When Pb2CrWO6 [Fm-3m] is calculated with DFT-r2SCAN, the cell parameter a is 7.907 Å, the mass density is 10.03 g/cm3, the average nearest-neighbour interatomic distance is 2.133 Å, the shortest bond length from O to its first coordination sphere is 1.964 Å and the longest O bond length in the first coordination shell is 1.990 Å.